{"formula": "aqueous hydrolysis of the Si-N bond of Si(NHSiH3)3-NH2 (Si3N4 cluster model) assisted by ethylenediamine (EDA)", "case": "3 further explicit waters, etchant at 1 mol/L, associative path", "xc": "PBE0-D3(BJ)/SMD//B3LYP-D4", "remark": "this method missed its lab check; ωB97M-V's Si-N barriers are far below those from measured etch rates", "Gibbs energy barrier at 25 °C (largest rise from the reactants or any minimum reached first) [kJ/mol]": 57.8, "log10 of the Eyring rate per bond in s⁻¹ (25 °C, 1 mol/L of etchant)": 2.7}
{"formula": "amorphous SiO2 with 4.1 OH per nm²", "case": "etch step (*O)2SiF2 + HBr(g) → (*O)SiBrF2 + *OH (HBr breaking the Si-O back bond; once the site has reacted with 1 HF), at the Si that starts bonded to F at 1.57, F at 1.58, O at 1.60 and O at 1.61 Å, whose 1.61 Å bond breaks, 1.45 nm² cell", "xc": "r²SCAN+rVV10", "remark": "not checked against measurements; one patch of a glass that a learned potential made; one site of one small amorphous model; the surface is metastable, as it has a lower form", "adsorption energy before reaction (negative if bound) [eV]": -0.40, "reaction energy (from the separated reactants to the product) [eV]": 0.05, "reaction energy (from the separated reactants to the product, at the best site found) [eV]": -0.05}
{"formula": "single Ru adatom on free-standing pristine monolayer 1H-WSe2 under 2% biaxial tensile strain", "xc": "RPBE on r²SCAN+rVV10 geometries", "remark": "not checked against measurements; a trap on the path costs more to leave", "barrier to pass through the sheet from where it lands [eV]": 0.96}
{"formula": "orthorhombic antipolar ZrO2 (space group No. 61, Pbca) containing cerium on 6.25% of its cation sites", "case": "clamped to the polar phase's (001) plane at +1% biaxial strain, in its own lowest orientation, one quasi-random Zr30Ce2O64 cell", "xc": "HSE06 on r²SCAN+rVV10 geometries", "remark": "not checked against measurements", "energy relative to the polar Pca21 film [meV per formula unit]": -3.3}
{"formula": "a-SiN:H with 20 at.% H (Si44N62H26 model)", "case": "reaction Si-N + H2 → Si-H + H-N of one molecule with one Si-N bond, at one 1.75 Å bond picked for a low transition state, with the attacked Si bonded to 4 N, and the leaving N to 3 Si at angles of 116° and 133° to the bond", "xc": "r²SCAN+rVV10", "remark": "the glass is a bond-switching model", "zero-point correction to the energy of the molecule beside the bond before it reacts (relative to the free gas and the empty glass) [eV]": 0.12}
{"formula": "bond scission of adsorbed CH3CCHC that gives CH2CCHC* and H* on ruthenium (10-15)", "xc": "r²SCAN+rVV10//rev-vdW-DF2", "remark": "not checked against measurements", "reaction energy (each species adsorbed separately) [eV]": -0.23}
{"formula": "Al_Hf in the TaC(001)–m-HfO2(001)–TaC(001) capacitor stack", "case": "2.2 Å from the electrode's outer plane at interface 1, at a site bonded to 1 C + 5 O, 7.5×10¹³ per cm²", "xc": "LAK", "remark": "one site in one model; only its sign was checked against measurements", "shift of the electron barrier (positive if the effective work function rises) [eV]": 0.15}
{"formula": "GaN:Lu (16.7 cat%), layered hexagonal structure with the layers fixed flat", "case": "clamped to the wurtzite phase's (0001) plane at +3% biaxial strain, one quasi-random Ga40Lu8N48 cell", "xc": "r²SCAN+rVV10", "effective coordination number of Ga": 3.4, "mean bond length of Ga [Å]": 1.930, "effective coordination number of Lu": 4.5, "mean bond length of Lu [Å]": 2.176, "effective coordination number of N": 3.3, "mean bond length of N [Å]": 1.955}
{"formula": "bare Si(100), with buckled dimers (p(2×2))", "case": "intact adsorbed HNEt2, coverage 0.85 per nm²", "xc": "r²SCAN on r²SCAN+rVV10 geometries", "shift of the vacuum level by the adsorbate (relative to the adsorbate-free surface) [eV]": -1.21}
{"formula": "Mg and Ta co-doped wurtzite AlN (8.33% and 4.17% of cation sites, respectively)", "case": "stress-free, one quasi-random Al42Mg4Ta2N48 cell, lowest unconstrained path found for polarization reversal in 48 formula units", "xc": "HSE06 on r²SCAN+rVV10 geometries", "remark": "not checked against measurements", "switching barrier [meV per formula unit]": 80.1}
{"formula": "InGaZnO4 in the amorphous phase", "case": "O atom (bonded to 2 Ga and 1 Zn; 2.83 Å from the defect) at interstitial H (charge -1; as H on metal; nearest metals Zn at 1.6 Å, In at 2.1 Å, Zn at 2.8 Å, In at 3.0 Å and Ga at 3.3 Å)", "xc": "LAK on r²SCAN geometries", "remark": "such values missed their lab check; a learned potential made the glass; usually not the lowest form at this charge", "quadrupole coupling C_Q of ¹⁷O [MHz]": -3.30}
{"formula": "rutile SnO2", "case": "N_O–V_O complex, charge +2, spin 1/2, about C2v symmetry, nucleus: Sn with 5 O at 2.03 to 2.06 Å and 1 N at 2.25 Å, 2.25 Å from the atom with the most spin", "xc": "DD-PBE0 on HSE06 geometries", "remark": "the isotropic part lacks core polarization", "isotropic ¹¹⁹Sn hyperfine coupling a [MHz]": 148, "axial ¹¹⁹Sn hyperfine coupling b (A∥ = a + 2b) [MHz]": 6.15}
{"formula": "amorphous Si4O5N2", "case": "one NH3 molecule, at one cell's bottleneck, in a ring of 7 Si, 3 N and 4 O atoms, centred 2.03 Å from the nearest atom of the undisturbed glass, closest contact H to O 1.94 Å, at the transition state", "xc": "r²SCAN+rVV10", "remark": "a learned potential made the glass; a lower path may be missing", "harmonic wavenumber of the guest with the glass held still (highest mode) [cm-1]": 3760, "harmonic wavenumber of the guest with the glass held still (2nd highest mode) [cm-1]": 3680, "harmonic wavenumber of the guest with the glass held still (3rd highest mode) [cm-1]": 3500, "harmonic wavenumber of the guest with the glass held still (4th highest mode) [cm-1]": 1610, "harmonic wavenumber of the guest with the glass held still (5th highest mode) [cm-1]": 1530, "harmonic wavenumber of the guest with the glass held still (6th highest mode) [cm-1]": 820}
{"formula": "one Cl atom replacing one O atom in amorphous In-Ga-Zn oxide (In:Ga:Zn atomic ratio 1:2:1)", "case": "Fermi level at the conduction band minimum, against ½Cl2 and ½O2", "xc": "hybrid DFT (HSE06)", "remark": "a learned potential made the glass; not checked against measurements; some of its traps are shallow in r2SCAN, and may ionise in a larger cell", "standard deviation over sites of the formation energy (charge -1) [eV]": 0.59}
{"formula": "clean (-111) facet of m-HfO2", "case": "reaction Hf* + CH3SH(g) → Hf(SCH3)* + H* (on O) at a top Hf atom (originally bonded to 6 O), 1.31 nm² cell", "xc": "ωB97M-V//r²SCAN+rVV10", "remark": "not checked against measurements", "reaction energy of the ligand's uptake [eV]": -1.95}
{"formula": "β-Si3N4", "case": "Pd_Si center, net spin 2 μB at charge 0 and 3 μB at charge -1", "xc": "hybrid DFT (HSE06)", "remark": "the spin is unsure; a lower electronic state was found; such barriers missed their lab check, and real ones can be far lower", "classical capture barrier from the configuration-coordinate curves (hole capture at charge -1) [eV]": 0.40, "Marcus capture barrier (hole capture at charge -1) [eV]": 0.18}
{"formula": "amorphous In-Ga-Zn oxide (In:Ga:Zn = 1:3:2)", "case": "Zn atom (with a share of the trapped electrons; neighbours O at 1.99, 2.08 and 2.16 Å; nearest metal Ga at 2.52 Å; 1.64 Å from the defect) at an O vacancy (charge 0; the missing O was bonded to 1 In, 1 Ga and 1 Zn; nearest metals Ga at 1.4 Å, Zn at 1.6 Å, In at 2.4 Å, Ga at 3.1 Å and In at 3.4 Å)", "xc": "DFT (r2SCAN)", "remark": "not checked against measurements; a learned potential made the glass; with the core hole its sign may differ", "initial-state Zn 1s binding-energy shift (relative to its element's mean in the defect-free film) [eV]": 0.60, "initial-state Zn 1s binding-energy shift (relative to the same atom without the defect) [eV]": 0.98}
{"formula": "fluorinated bixbyite In2O3(111), with 3.4 F per nm²", "case": "reaction In* + 3 F* + 3 Ga(NMe2)3(g) → In vacancy + In(NMe2)3(g) + 3 GaF(NMe2)2(g) at a top In atom (originally bonded to 3 O and 3 F), 1.78 nm² cell", "xc": "rev-vdW-DF2//r²SCAN+rVV10", "remark": "r2SCAN+rVV10 missed its lab check on which materials etch", "overall reaction energy per atom removed [eV]": 5.08}
{"formula": "gas-phase dissociative ionization e⁻ + RuCp(SiH3)(CO) → RuCp(CO)⁺ + SiH3 + 2 e⁻", "xc": "r²SCAN-D4//ωB97X-D3(BJ)", "remark": "not checked against measurements", "thermochemical threshold energy at 0 K [eV]": 9.98}
{"formula": "indium gallium oxide (amorphous, 1 In per 1 Ga)", "case": "O vacancy holding one H (charge 0; as H on metal; the missing O was bonded to 3 In; nearest metals In at 1.9 Å, In at 2.1 Å, Ga at 3.2 Å, In at 3.3 Å and In at 3.5 Å)", "xc": "hybrid DFT (HSE06)", "remark": "not checked against measurements; a learned potential made the glass; it may ionize in a larger cell", "energy relative to the mean of the two neighbouring charge states (positive if this form is never stable) [eV]": 0.49}
{"formula": "clean anatase TiO2(101) surface", "case": "ordered monolayer of the phosphonic acid C4H11O3P (R-PO(OH)2 → RPO3H* + H*, R = butyl, H* on a surface anion), 3.45 molecules per nm², 2 per cell", "xc": "rev-vdW-DF2", "remark": "this kind of calculation missed its lab check; such tilts were far too large", "mean tilt of the tails from the surface normal [degrees]": 55.5}
{"formula": "loss of one H atom from adsorbed CH3CCH to the Al/Rh-terminated RhAl(110) surface, leaving CH3CC* and H*", "xc": "harmonic transition-state theory on r²SCAN+rVV10//rev-vdW-DF2", "remark": "the same calculation in rev-vdW-DF2 missed its lab check on barriers", "log10 of the forward rate constant in s⁻¹ (200 °C)": 0.3, "log10 of the forward rate constant in s⁻¹ (300 °C)": 2.8, "log10 of the forward rate constant in s⁻¹ (400 °C)": 4.5, "log10 of the backward rate constant in s⁻¹ (300 °C, per site at unit coverages)": 5.1, "log10 of the reaction probability per collision from the gas (300 °C)": 0.0}
{"formula": "pristine GaN(10-10) surface with +3.0% strain applied in the surface plane", "case": "neutral Al atom on Ga's site, 1.40 nm² cell", "xc": "HSE06-D3(BJ)//r²SCAN+rVV10", "remark": "r2SCAN+rVV10 missed its lab check", "segregation energy from the sixth atomic layer to the top atomic layer (negative if favourable) [eV]": 0.35, "segregation energy from the sixth atomic layer to the second atomic layer (negative if favourable) [eV]": -0.09, "segregation energy from the sixth atomic layer to the third atomic layer (negative if favourable) [eV]": 0.05, "segregation energy from the sixth atomic layer to the fourth atomic layer (negative if favourable) [eV]": 0.00}
{"formula": "CuAl(20-1) surface Cu vacancy (C2/m, Al/Cu-terminated)", "case": "top atoms shifted to the lowest form found in the cut's own cell, cell with β = 125°", "xc": "r²SCAN + transition-state theory with r²SCAN vibrations", "remark": "this method missed its lab check on pure metals' adatoms; this form of the face wouldn't be stable in equilibrium", "log10 of the defect's own diffusion coefficient in cm²/s at 300 °C (along [0-10])": -9.2}